CrRh8 (space group I4/mmm) | MACE-MPA-0 (machine-learned potential) | cell volume per atom: 14.0 Å^3/atom
CaMgRuH₆ (space group No. 216), Fe_Ru center, 1/4 substitution | PBEsol | calculated largest eigenvalue gap in the neighborhood of the Fermi level: 1.772 eV | calculated E_LUMO − E_HOMO: 1.772 eV
In₂Ga₂P₃Sb (space group No. 6), Se_Sb center, 1/4 substitution | PBEsol (remark: doubtful) | energy of substitution: -1.28 eV
(112̄0)-oriented Li₃AcBi₂ surface (space group No. 164), d_slab = 9.5 Å | HSE06 | mean nearest-neighbour distance: 2.886 Å | slab thickness d between the centres of the outermost atoms: 7.294 Å | closest atom–atom distance: 2.750 Å
La3IrO7 (space group Cmcm) | HISS | maximum atom-resolved spin moment: 1.125 Bohr magnetons
ZrSnPtS₆ (space group No. 8), two-dimensional crystal, thickness 1 layer | HSE03 | calculated energy band gap: 1.94 eV
TiRhSi (space group No. 62) | rev-vdW-DF2 | average DOS within approximately ±0.4 eV of the Fermi level: 0.735 states/eV per atom
CdZn4O5 (space group I-4) | HSE06 | calculated largest eigenvalue gap in the neighborhood of the Fermi level: 1.975 eV | calculated E_LUMO − E_HOMO: 1.975 eV
TaCoNi (space group No. 107) | PBEsol | C12: 258.2 GPa | C13: 167.7 GPa | C33: 383.9 GPa | C44: 85.06 GPa | maximum atom-resolved spin moment: 0.455 Bohr magnetons | Poisson's ratio (Hill): 0.389
(112̄0)-oriented InAlTe₂ surface (space group No. 160), d_slab = 4.1 Å | BEEF-vdW | calculated Eg^dir: 0.824 eV
KAgZrF₆ (space group No. 149), neutral Kᵢ center, 27-site supercell, all Δμ = 0 relative to the elemental phases | optB86b-vdW (remark: doubtful: it includes the strain energy of another functional's geometry) | formation energy: -2.24 eV
(100)-oriented TiPt₃ surface (space group No. 139), d_slab = 9.7 Å | PET-OMAD-S (machine-learned potential) | γ_surf: 2.38 J/m²